Within r²SCAN, Sr2Mg15In2 in R-3m is found to have a density of states at the Fermi level of 0.32 per eV per atom.

Within r²SCAN, Y4Fe2InGe4 in C2/m, No. 12 is found to have a principal component of the electric field gradient at the iron site of 1.71 ×10²¹ V/m², a Fe quadrupolar asymmetry parameter ηQ of 0.92, a principal component of the electric field gradient at the indium site of -8.83 ×10²¹ V/m², an In quadrupolar asymmetry parameter ηQ of 0.70, an In NQCC (absolute value) of 165 MHz and a highest nuclear quadrupole resonance frequency of indium of 26.3 MHz.

Ca2Pd4AgSn3 in P-4m2, No. 115 was studied in r²SCAN, where its principal component of the electric field gradient at the calcium site equals 0.96 ×10²¹ V/m², its Ca quadrupolar asymmetry parameter ηQ equals 0.17, its Ca NQCC (absolute value) equals 0.951 MHz, its highest nuclear quadrupole resonance frequency of calcium equals 0.203 MHz, its principal component of the electric field gradient at the silver site equals 1.97 ×10²¹ V/m² and its Ag quadrupolar asymmetry parameter ηQ equals 0.00.

Within r2SCAN shifted to the HSE06 gap, RbFeNbSe3 in P2_1/m, No. 11 is found to have a long-wavelength refractive index of 3.47, an electronic dielectric constant of 12.0, a RI at 589 nm of 2.85, a Δn(λ → ∞) of 1.357, a birefringence value (Δn) at λ = 589 nm of 0.208 and a threshold energy for direct absorption of 1 per micrometer of 0.74 eV.

Within r²SCAN, Y2InGa9 in P4/mmm, No. 123 is found to have a mean atoms-in-molecules (AIM) charge on Y of 1.50 e, a mean atoms-in-molecules (AIM) charge on In of 0.22 e and a mean atoms-in-molecules (AIM) charge on Ga of -0.36 e.

Within r²SCAN, CoPtGe in P2_1/m, No. 11 is found to have a Ge NQCC (absolute value) of 14.4 MHz and a highest nuclear quadrupole resonance frequency of germanium of 2.37 MHz.

Within r²SCAN, Au2InSn3 in Ibam, No. 72 is found to have an ωp of 5.52 eV, an rms Fermi velocity ⟨v_F²⟩^(1/2) of 8.44 ×10⁵ m/s, a product of resistivity and mean free path of 14.5 ×10⁻¹⁶ Ω m², a smallest intraband plasma frequency of 5.25 eV, a Drude plasma energy (maximum over directions) of 5.68 eV and a resistivity–mean free path product along the best axis of 13.7 ×10⁻¹⁶ Ω m².

Within r2SCAN+rVV10, KNpS3 in Pm-3m, No. 221 is found to have a mean atoms-in-molecules (AIM) charge on K of 0.87 e, a mean atoms-in-molecules (AIM) charge on Np of 2.01 e and a mean atoms-in-molecules (AIM) charge on S of -0.96 e.

Within r²SCAN, Ti5VIr6 in Immm is found to have a net magnetization of 0.0 Bohr magnetons per atom.

RbBeCrS3 in Cmcm was studied in r²SCAN, where its net magnetization equals 0.0 Bohr magnetons per atom.

Within r²SCAN, Ca2Pd4Sn3Bi in P-4m2, No. 115 is found to have a ρ of 7.71 g cm⁻³.

Sc4Bi2SbSe in P2/m, No. 10 was studied in r2SCAN+rVV10, where its average volume of scandium atoms by Bader partitioning equals 12.3 Å^3, its average volume of bismuth atoms by Bader partitioning equals 39.1 Å^3, its average volume of antimony atoms by Bader partitioning equals 37.9 Å^3 and its average volume of selenium atoms by Bader partitioning equals 32.2 Å^3.

CaSc(BO3)2 in R-3, No. 148 was studied in HSE, where its theoretical bandgap energy equals 0.0 eV.

Within r²SCAN, Rh2CrAl in Fm-3m, No. 225 is found to have a small-sphere absorption in water over the 400–700 nm range of 14 μm²/μm³ and a small-sphere absorption in water over the 700–1350 nm range of 3.1 μm²/μm³.

Within r2SCAN+rVV10, Cs3Ru2As3 in P2_1/m, No. 11 is found to have a Ru 4d contribution to N(EF) in states per eV per Ru atom of 1.07, an As 4s contribution to N(EF) in states per eV per As atom of 0.004 and an As 4p contribution to N(EF) in states per eV per As atom of 0.73.

Within r²SCAN, Ag3RhCl2F6 in C2/m is found to have a magnetization of 0.097 T and a spin polarisation at the Fermi level of -48 %.